First-principles data

interstitial O near the interface of HfO2/SiO2 on Si(001), 2.7 Å into the amorphous SiO2 from interface 2, the first interface of SiO2 with HfO2, bonded to 2 Si at charge -1, bonded to 2 Si at charge -2 by HISS (remark: one site in one model; shallow levels aren't counted; its rebonding leaves an atom further out short of a bond) => thermodynamically stable charge state with the Fermi level at the Si valence band maximum -1 e, q at EF = E_CBM of Si -2 e